* orthorhombic CuK$_{2}$Br$_{3}$ (Pnma): r2SCAN+rVV10 square root of the per-axis mean-square displacement (MSD) of K at 298 K 0.157 angstrom, square root of the per-axis mean-square displacement (MSD) of Cu at 298 K 0.169 angstrom, square root of the per-axis mean-square displacement (MSD) of Br at 298 K 0.146 angstrom
* 4H-PbI$_{2}$: r2SCAN+rVV10 square root of the per-axis mean-square displacement (MSD) of Pb at 298 K 0.174 angstrom, square root of the per-axis mean-square displacement (MSD) of I at 298 K 0.175 angstrom
* cubic GeV$_{4}$S$_{8}$ (F-43m): r2SCAN square root of the per-axis mean-square displacement (MSD) of Ge at 298 K 0.074 angstrom, square root of the per-axis mean-square displacement (MSD) of V at 298 K 0.080 angstrom, square root of the per-axis mean-square displacement (MSD) of S at 298 K 0.081 angstrom
* BaMg2BiSb (P3m1): r2SCAN+rVV10 square root of the per-axis mean-square displacement (MSD) of Ba at 298 K 0.106 angstrom, square root of the per-axis mean-square displacement (MSD) of Mg at 298 K 0.114 angstrom, square root of the per-axis mean-square displacement (MSD) of Bi at 298 K 0.102 angstrom, square root of the per-axis mean-square displacement (MSD) of Sb at 298 K 0.099 angstrom
* C15 Zn$_{2}$Zr (Fd-3m): r2SCAN square root of the per-axis mean-square displacement (MSD) of Zr at 298 K 0.070 angstrom, square root of the per-axis mean-square displacement (MSD) of Zn at 298 K 0.081 angstrom
* orthorhombic CrSiAsO (Pmc2$_{1}$): r2SCAN square root of the per-axis mean-square displacement (MSD) of Cr at 298 K 0.080 angstrom, square root of the per-axis mean-square displacement (MSD) of Si at 298 K 0.093 angstrom, square root of the per-axis mean-square displacement (MSD) of As at 298 K 0.082 angstrom, square root of the per-axis mean-square displacement (MSD) of O at 298 K 0.087 angstrom
* orthorhombic CdNdCsTe$_{3}$ (Cmcm): r2SCAN+rVV10 square root of the per-axis mean-square displacement (MSD) of Cs at 298 K 0.166 angstrom, square root of the per-axis mean-square displacement (MSD) of Nd at 298 K 0.120 angstrom, square root of the per-axis mean-square displacement (MSD) of Cd at 298 K 0.137 angstrom, square root of the per-axis mean-square displacement (MSD) of Te at 298 K 0.122 angstrom
* hexagonal CsAs$_{4}$O$_{6}$I (P6/mmm): r2SCAN+rVV10 square root of the per-axis mean-square displacement (MSD) of Cs at 298 K 0.131 angstrom, square root of the per-axis mean-square displacement (MSD) of As at 298 K 0.097 angstrom, square root of the per-axis mean-square displacement (MSD) of O at 298 K 0.112 angstrom, square root of the per-axis mean-square displacement (MSD) of I at 298 K 0.132 angstrom
* V2GeC (P63/mmc): r2SCAN square root of the per-axis mean-square displacement (MSD) of V at 298 K 0.058 angstrom, square root of the per-axis mean-square displacement (MSD) of Ge at 298 K 0.070 angstrom, square root of the per-axis mean-square displacement (MSD) of C at 298 K 0.063 angstrom
* cubic BiAuSrBa (F-43m): r2SCAN+rVV10 square root of the per-axis mean-square displacement (MSD) of Ba at 298 K 0.120 angstrom, square root of the per-axis mean-square displacement (MSD) of Sr at 298 K 0.127 angstrom, square root of the per-axis mean-square displacement (MSD) of Au at 298 K 0.197 angstrom, square root of the per-axis mean-square displacement (MSD) of Bi at 298 K 0.116 angstrom
* CaTi4O8 (P-1): r2SCAN+U square root of the per-axis mean-square displacement (MSD) of Ca at 298 K 0.096 angstrom, square root of the per-axis mean-square displacement (MSD) of Ti at 298 K 0.074 angstrom, square root of the per-axis mean-square displacement (MSD) of O at 298 K 0.080 angstrom
* tetragonal ZrMgN$_{2}$ (I4$_{1}$/amd): r2SCAN square root of the per-axis mean-square displacement (MSD) of Mg at 298 K 0.075 angstrom, square root of the per-axis mean-square displacement (MSD) of Zr at 298 K 0.058 angstrom, square root of the per-axis mean-square displacement (MSD) of N at 298 K 0.063 angstrom
* cubic Cu$_{3}$La$_{3}$Sb$_{4}$ (I-43d): r2SCAN square root of the per-axis mean-square displacement (MSD) of La at 298 K 0.083 angstrom, square root of the per-axis mean-square displacement (MSD) of Cu at 298 K 0.098 angstrom, square root of the per-axis mean-square displacement (MSD) of Sb at 298 K 0.079 angstrom
* monoclinic WCoSmNaO$_{6}$ (P2$_{1}$): r2SCAN+U square root of the per-axis mean-square displacement (MSD) of Na at 298 K 0.118 angstrom, square root of the per-axis mean-square displacement (MSD) of Sm at 298 K 0.069 angstrom, square root of the per-axis mean-square displacement (MSD) of Co at 298 K 0.069 angstrom, square root of the per-axis mean-square displacement (MSD) of W at 298 K 0.059 angstrom, square root of the per-axis mean-square displacement (MSD) of O at 298 K 0.083 angstrom
* orthorhombic La$_{3}$NS$_{3}$ (Pnma): r2SCAN square root of the per-axis mean-square displacement (MSD) of La at 298 K 0.087 angstrom, square root of the per-axis mean-square displacement (MSD) of N at 298 K 0.091 angstrom, square root of the per-axis mean-square displacement (MSD) of S at 298 K 0.099 angstrom
* monoclinic V$_{2}$NiO$_{6}$ (C2/c): r2SCAN+U square root of the per-axis mean-square displacement (MSD) of Ni at 298 K 0.085 angstrom, square root of the per-axis mean-square displacement (MSD) of V at 298 K 0.089 angstrom, square root of the per-axis mean-square displacement (MSD) of O at 298 K 0.118 angstrom
* galena (PbS) (Fm-3m): r2SCAN+rVV10 square root of the per-axis mean-square displacement (MSD) of Pb at 298 K 0.120 angstrom, square root of the per-axis mean-square displacement (MSD) of S at 298 K 0.113 angstrom
* In2AlSb3 (I-4m2): r2SCAN+rVV10 square root of the per-axis mean-square displacement (MSD) of In at 298 K 0.122 angstrom, square root of the per-axis mean-square displacement (MSD) of Al at 298 K 0.112 angstrom, square root of the per-axis mean-square displacement (MSD) of Sb at 298 K 0.110 angstrom
* orthorhombic PdBaO$_{2}$ (Cmcm): r2SCAN square root of the per-axis mean-square displacement (MSD) of Ba at 298 K 0.091 angstrom, square root of the per-axis mean-square displacement (MSD) of Pd at 298 K 0.082 angstrom, square root of the per-axis mean-square displacement (MSD) of O at 298 K 0.102 angstrom
* monoclinic RuAg$_{2}$SrF$_{8}$ (P2/m): r2SCAN square root of the per-axis mean-square displacement (MSD) of Ag at 298 K 0.140 angstrom, square root of the per-axis mean-square displacement (MSD) of Sr at 298 K 0.112 angstrom, square root of the per-axis mean-square displacement (MSD) of Ru at 298 K 0.096 angstrom, square root of the per-axis mean-square displacement (MSD) of F at 298 K 0.135 angstrom
* trigonal KLaFeC$_{6}$N$_{6}$ (P-31c): r2SCAN square root of the per-axis mean-square displacement (MSD) of K at 298 K 0.179 angstrom, square root of the per-axis mean-square displacement (MSD) of La at 298 K 0.135 angstrom, square root of the per-axis mean-square displacement (MSD) of Fe at 298 K 0.114 angstrom, square root of the per-axis mean-square displacement (MSD) of C at 298 K 0.136 angstrom, square root of the per-axis mean-square displacement (MSD) of N at 298 K 0.174 angstrom
* B1 LaAs: r2SCAN+rVV10 square root of the per-axis mean-square displacement (MSD) of La at 298 K 0.078 angstrom, square root of the per-axis mean-square displacement (MSD) of As at 298 K 0.084 angstrom
* BaTiOF4 (Pbcm, #57): r2SCAN square root of the per-axis mean-square displacement (MSD) of Ba at 298 K 0.104 angstrom, square root of the per-axis mean-square displacement (MSD) of Ti at 298 K 0.083 angstrom, square root of the per-axis mean-square displacement (MSD) of O at 298 K 0.101 angstrom, square root of the per-axis mean-square displacement (MSD) of F at 298 K 0.125 angstrom
* CoGa2TiO6 (R3): r2SCAN+U square root of the per-axis mean-square displacement (MSD) of Co at 298 K 0.068 angstrom, square root of the per-axis mean-square displacement (MSD) of Ga at 298 K 0.066 angstrom, square root of the per-axis mean-square displacement (MSD) of Ti at 298 K 0.063 angstrom, square root of the per-axis mean-square displacement (MSD) of O at 298 K 0.071 angstrom